Q: What does GGA-PBEsol give for Nb2MoAl9 (space group Fmmm)?
A: The formation energy from the elements is -0.38 eV atom⁻¹.

Task: estimate the HSE06 result for CaAgSb (space group P63mc) (remark: doubtful: it includes the strain energy of another functional's geometry).
Answer: formation energy from the elements -0.79 eV atom⁻¹

Q: What does GGA-PBEsol give for In5GaAsP3Sb2 (space group P1)?
A: The formation energy from the elements is -0.14 eV atom⁻¹.

Task: estimate the GGA-PBEsol result for CsRbLi4Cl6 (space group C2/m).
Answer: formation energy from the elements -1.92 eV atom⁻¹

Q: What does GGA-PBEsol give for Ta4ZnPd5 (space group Cmmm)?
A: The formation energy from the elements is -0.26 eV atom⁻¹.

Q: What does optB86b-vdW give for K4H4TeS3 (space group P1) (remark: doubtful: it includes the strain energy of another functional's geometry)?
A: The formation energy from the elements is -0.67 eV atom⁻¹.

Task: estimate the LDA result for Ni3InSn2 (space group P6/mmm) (remark: doubtful: it includes the strain energy of another functional's geometry).
Answer: formation energy from the elements -0.31 eV atom⁻¹

Task: estimate the HSE06 result for BaTl2Se4 (space group Cccm).
Answer: formation energy from the elements -0.87 eV atom⁻¹